Computed values

r²SCAN-L predicts that the (100) surface of Pb4SnSe5 (space group C2/m) (12.4 Å film) has an ionization energy of 4.6 eV.
SOGGA11 predicts that Cu substituting for Rh in BaRhB (space group P4/nmm) (1 in 8) has an electronic DOS in a window of about ±0.4 eV centered on the Fermi energy of 0.678 states/eV per atom.
r²SCAN gives CaGa₂As₂O₇ (space group R32, rhombohedral) a volume per atom of 15 A^3/atom.
MACE-MPA-0 (machine-learned potential) gives a neutral platinum antisite on the magnesium site (Pt_Mg) in Mg₂PtPd₃ (space group Cmmm, orthorhombic) (relative to the pure elements, supercell of 36 atoms) a formation energy of 1.4 eV.